When H$_{2}$S on the chlorinated ($\bar{1}$11) surface of monoclinic HfO$_{2}$, carrying 2.3 terminal and 6.9 bridging Cl per nm² (coverage 0.76 per nm², intact) is calculated with RPA@PBEsol//r2SCAN+rVV10 (remark: not checked against measurements), the adsorption energy (negative if bound) is -0.19 eV. We ran B3LYP-D4/C-PCM on the first intermediate in the aqueous cleavage of the Si-Si bond of SiH(OH)-Si on an edge of a ten-atom cage cut from silicon and capped with H, as on a (100) face (a cluster model of silicon) by HF (3 further explicit waters, etchant at 1 mol/L, associative path; at this point: adduct) and found that its Si–Si distance to the leaving group is 2.368 Å, its length of the new Si-F bond is 1.847 Å and its ∠(new ligand–central atom–leaving group) is 88 deg. We ran GGA-PBEsol on a rutile TiO$_{2}$ supercell (8 formula units) with 1 Ga and 1 P substituting for Ti atoms (lowest arrangement found, stress-free, space group P1, the ideal rutile cell's axes a ≤ b) (remark: the same calculation in r2SCAN+rVV10 missed its lab check; functionals give different space groups; the cell is polar, so this may be a frozen ferroelectric's response; undoped rutile TiO2 comes out much too soft) and found that its soft-mode frequency ω$_{s}$ in the a direction is 83 cm⁻¹, its soft-mode frequency (E ∥ b) is 83 cm⁻¹, its polar soft-mode frequency ω$_{SM}$ along c is 133 cm⁻¹, its soft-mode fraction of the ionic dielectric constant along a is 0.13, its relative contribution of the soft mode to the lattice dielectric constant along b is 0.38 and its soft-mode fraction of the ionic dielectric constant along c is 0.37. We ran r2SCAN-D4//ωB97X-D3(BJ) on the reactant complex of the gas-phase abstraction Ni(tmeda)Cl2 + CH3 → Ni(tmeda)Cl + CH3Cl (doublet; tmeda: tetramethylethylenediamine) (remark: not checked against measurements; spin-contaminated) and found that its enthalpy change from the free reactants at 298 K is -80.1 kJ mol⁻¹. When SiH$_{2}$Cl$_{2}$* → SiHCl$_{2}$* + H* on Si-terminated C54-TiSi$_{2}$(111) with preadsorbed N(CH$_{3}$)$_{2}$ at 3.7 nm⁻² (1.36 nm² cell) is calculated with RPBE//rev-vdW-DF2 (remark: an adsorbed state may be short-lived; it may split as it lands; the layer rearranges into a higher form than its reference, and a lower one may exist; the reactant is unbound in this method, so this means little), the activation energy (E$_{a}$) relative to the adsorbed reactant state is 1.44 eV. When an O atom (bonded to H and C, and to 2 Mo of the surface) of intact adsorbed BuOH on Mo(110), with half a layer of O in threefold hollows (2×1) (coverage 0.89 per nm²) is calculated with r2SCAN ΔSCF on r2SCAN+rVV10 geometries (remark: its lab check passed, but had no case like this), the binding energy of the O 1s photoemission line (zero at the Fermi level, calibrated using one measured line) is 533.64 eV. When a freestanding 0.67 nm thick membrane with (111) surface orientation, made of iridium (Ir) in No. 225 (3 atomic layers, with 7.8 Cl atoms/nm² adsorbed in an ordered layer on the top face) is calculated with r²SCAN, the vertical distance of chlorine above the slab's uppermost atom is 2.29 Å, the smallest Cl adatom–Ir nearest-neighbour separation is 2.29 Å and the shortest distance from adsorbed Cl to Cl is 2.72 Å. We ran optB88-vdW//rev-vdW-DF2 on Ti(cyclo[CCHCHCHCHCH]) adsorbed on Si/Ti-terminated Ti5Si3(0001) (remark: the same calculation in rev-vdW-DF2 missed its lab check; its magnetic state may differ from rev-vdW-DF2's; the program warned about an electronic state) and found that its formation energy referenced to solid Ti and gas-phase CH$_{4}$ and H$_{2}$ is 4.75 eV. We ran rev-vdW-DF2 on the CHC* adlayer on ε-TaN(10$\bar{1}$1) (N termination) (1.12 nm² cell) and found that its work function of the adsorbate-covered surface at 7.1 per nm² is 4.12 eV and its mean atoms-in-molecules (Bader) net charge per adsorbate at 7.1 per square nanometre is -0.60 e. We ran LAK on r2SCAN geometries on an O atom (bonded to 2 Ga and 1 Zn; to 2 Ga and 2 Zn without the defect; 3.65 Å from the defect) at an O vacancy holding two H (charge +2; as one H on metal and a hydroxyl; the missing O was bonded to 3 Ga; nearest metals Ga at 1.6 Å, Ga at 2.1 Å, Ga at 2.7 Å, Ga at 2.9 Å and In at 3.4 Å) in InGaZnO$_{4}$ quenched into the amorphous state at 3 K ps⁻¹ (remark: such values missed their lab check; a learned potential made the glass; includes a lasting rearrangement of the glass) and found that its C_Q (e²qQ/h) of ¹⁷O is 5.60 MHz. When RuF(CO)$_{4}$⁺ → CO⁺ + RuF(CO)$_{3}$ (gas phase) is calculated with ωB97M-V//ωB97X-D3(BJ) (remark: not checked against measurements), the energy change on dissociation at 0 K is 7.58 eV. When hydroxylated α-Al$_{2}$O$_{3}$(0001) (15.3 bridging OH per nm²) with adsorbed SbI$_{3}$ (coverage 0.73 per nm², intact) is calculated with r2SCAN+rVV10, the shortest Sb-Al bond length between adsorbate and surface is 3.18 Å, the shortest donor-H-to-acceptor distance in O-H···I hydrogen bonds from the surface is 2.63 Å and the largest change in I-Sb bond length on adsorption is 0.148 Å. We ran harmonic transition-state theory on r2SCAN+rVV10//rev-vdW-DF2 on the reaction TiBr2* → TiBr* + Br* on N/Ti-terminated TiN(100) (remark: the same calculation in rev-vdW-DF2 missed its lab check on barriers) and found that its log10(k$_{f}$/s⁻¹) at 200 °C is -1.6, its log10(k$_{f}$/s⁻¹) at 300 °C is 0.9, its log10(k$_{f}$/s⁻¹) at 400 °C is 2.7 and its lg(k$_{rev}$/s⁻¹) at 300 °C, site-normalised, unit coverages is 10.9. We ran GGA-PBEsol on P42/nmc-phase Hf$_{0.5}$Zr$_{0.5}$O$_{2}$ whose cation sites are 6.25% Sc and whose anion sites are 3.12% F (stress-free, one quasi-random Hf15Zr15Sc2O62F2 cell) (remark: not checked against measurements; the cell is held, and may deform if free) and found that its mean high-frequency relative permittivity is 5.27. When single Rh atom on freestanding 1H-MoTe$_{2}$ monolayer with an Te divacancy formed by removing the top and bottom Te atoms of one column is calculated with rev-vdW-DF2 on r2SCAN+rVV10 geometries (remark: not checked against measurements; leaving the opening costs more), the penetration barrier through the sheet from the most stable site is 0.53 eV. When Si-doped rocksalt Al$_{0.67}$Sc$_{0.33}$N with Si on 12.5% of cation sites and charge-compensating cation vacancies on 4.17% (stress-free, one quasi-random Al24Sc16Si6N48 cell) is calculated with HSE06 on r2SCAN+rVV10 geometries (remark: not checked against measurements), the valence band offset relative to the wurtzite phase (anion-aligned) is 0.06 eV and the LUMO level relative to the wurtzite phase's LUMO, aligned at the anions is -0.94 eV. When gaseous GeCpMe3 (name: (cyclopentadienyl)trimethylgermane) is calculated with ωB97X-D3(BJ), the zero-point energy E$_{ZP}$ is 5.292 eV. We ran HSE06 (partly with r2SCAN force constants) + T-matrix and Boltzmann transport on boron replacing zinc in wurtzite zinc oxide (charge +1, no free-carrier scattering, 1e20 defects/cm³, averaged over directions) (remark: the same calculation in r2SCAN missed its lab check on dopants that give free carriers; the defect's scattering is probably a little low) and found that its κ$_{ph}$ at T = 200 K is 61.5 W m⁻¹ K⁻¹, its κ$_{ph}$ at T = 400 K is 29.5 W m⁻¹ K⁻¹ and its κ$_{ph}$ at T = 600 K is 18.9 W m⁻¹ K⁻¹. We ran PBE0-D3(BJ)//ωB97X-D3(BJ) on the gas-phase dissociative electron attachment e⁻ + HfF(NMe2)2 → Hf(NMe2)2 + F⁻ (remark: not checked against measurements) and found that its 0 K thermochemical limit for the reaction is 3.52 eV. We ran scalar-relativistic r2SCAN on an isolated system of one neutral manganese atom and one neutral gold atom (lowest electronic state found, relative to the separate atoms) (remark: not checked against measurements) and found that its interaction potential at an internuclear distance of 2.2 Å is -2.390 eV. When the band of the rock of CH3 bonded to Si (mixed with the antisymmetric Si-C stretch of CH3 bonded to Si; the 4th highest in wavenumber of 4 such; one mode per cell) at the reacting site after the step O-H* + SiMe3Cl → O-SiMe2Cl* + CH4 on (101)-oriented alpha-cristobalite SiO$_{2}$ with 4.9 Q3 Si-OH surface sites per nm² (1.6 nm² cell) is calculated with r2SCAN+rVV10 (remark: the product may have lower forms), the assigned motion's contribution to the vibrational band is 68 %. We ran scalar-relativistic r2SCAN on an isolated pair of neutral Cs and Hg atoms (lowest electronic state found) and found that its E$_{HOMO}$ at R = 1.5 Å is -2.45 eV, its E$_{HOMO}$ at R = 1.6 Å is -2.40 eV, its E$_{HOMO}$ at R = 1.8 Å is -2.25 eV, its E$_{HOMO}$ at R = 2 Å is -2.08 eV, its E$_{HOMO}$ at R = 2.2 Å is -1.92 eV and its E$_{HOMO}$ at R = 2.4 Å is -1.79 eV. We ran ωB97X-D3(BJ) on gaseous GaMe(dmae)⁻ (singlet, anion of: (2-dimethylaminoethoxo)(methyl)gallium) and found that its net Hirshfeld charge on the Ga atom is -0.14 e, its methyl ligand charge (Hirshfeld) is -0.39 e and its Hirshfeld charge on the 2-dimethylaminoethoxo ligand is -0.47 e. We ran r2SCAN+rVV10 on the etch step (*Si)(*SiH)2SiH + H(g) → (*SiH)2SiH2 + *Si• (H• breaking the Si-Si back bond) on Si(110) with a monolayer of H (one on each outermost Si atom) (1.25 nm² cell) (remark: not checked against measurements) and found that its reaction energy ΔE$_{r}$ (product relative to isolated reactants) is -0.94 eV. When the reaction Al(CH3)3* → Al(CH3)2* + CH3* on Al/Ni-terminated NiAl(110) precovered with 2.4 acac per nm² (1.64 nm² cell, acac: acetylacetonate) is calculated with RPBE//rev-vdW-DF2 (remark: the reactant is unbound in this method, so this means little), the activation energy (E$_{a}$) relative to the adsorbed reactant state is 0.25 eV. We ran ωB97X-D3(BJ) on gaseous SiMe2I⁻ (singlet, anion of: iododimethylsilicon) and found that its central atom–ligand distance d(Si–C) is 1.935 Å, its Si–I distance is 2.644 Å, its C–Si–C angle is 97 deg and its C–Si–I interatomic angle is 95 deg. We ran scalar-relativistic r2SCAN on an isolated system of one neutral nickel atom and one neutral ruthenium atom (lowest electronic state found, head-on collision, by centre-of-mass energy) (remark: not checked against measurements) and found that its r$_{min}$ at 1 eV is 1.665 Å, its r$_{min}$ at 3 eV is 1.594 Å, its r$_{min}$ at 10 eV is 1.441 Å, its r$_{min}$ at 30 eV is 1.250 Å, its r$_{min}$ at 100 eV is 1.019 Å and its r$_{min}$ at 300 eV is 0.807 Å. When H diffusing outward at the Cu(111) surface (the most weakly bound atom of an adsorbed layer of 9.9 H atoms/nm² (5 per cell), with the others left on the surface, from its most stable site 2.15 to 4.3 Å deep to that up to 2.15 Å deep, no tunneling) is calculated with BEEF-vdW + harmonic transition-state theory on rescaled rev-vdW-DF2 geometries and vibrations (remark: not checked against measurements), the decimal logarithm of the rate constant k in reciprocal seconds at 200 °C is 9.4, the decimal logarithm of the rate constant k in reciprocal seconds at 300 °C is 10.0 and the decimal logarithm of the rate constant k in reciprocal seconds at 400 °C is 10.5. When *CH$_{2}$N → *CH$_{2}$ + *N on Al$_{3}$Ta(110) (Al-terminated) is calculated with harmonic transition-state theory on rev-vdW-DF2 (remark: this method missed its lab check on barriers), the log10(k$_{f}$/s⁻¹) at 200 °C is 1.0, the log10(k$_{f}$/s⁻¹) at 300 °C is 3.2, the log10(k$_{f}$/s⁻¹) at 400 °C is 4.7 and the lg(k$_{rev}$/s⁻¹) at 300 °C, site-normalised, unit coverages is 1.5. We ran RPBE on silicon carbide (SiC) in No. 186 (4H polytype, in uniaxial strain normal to (0001), lateral lattice held) (remark: not checked against measurements) and found that its uniaxial-strain ideal strength σ$_{ideal}$ at the first Cauchy stress maximum is 42.7 GPa and its engineering tensile strain at peak stress is 15 %. We ran ωB97M-V//ωB97X-D3(BJ) on the gas-phase dissociative electron attachment e⁻ + ZnMe(OMe) → ZnMe + OCH3⁻ (remark: not checked against measurements) and found that its 0 K thermochemical limit for the reaction is 2.21 eV. We ran r2SCAN+rVV10 on rev-vdW-DF2 geometries on Sn adatom on a free-standing 1H-TaS$_{2}$ monolayer containing a single top-layer S vacancy (remark: this method missed its lab check; noisy, as this method makes the sheet falsely magnetic) and found that its adsorption energy at the most stable site, relative to the isolated atom (positive = bound) is 3.31 eV, its transition-state energy for penetration relative to the free atom is 1.41 eV, its energy of the lowest-energy site referenced to the adatom on the pristine sheet is 0.23 eV and its energy change from an adatom on the pristine sheet to the transition state for crossing the sheet is 4.95 eV.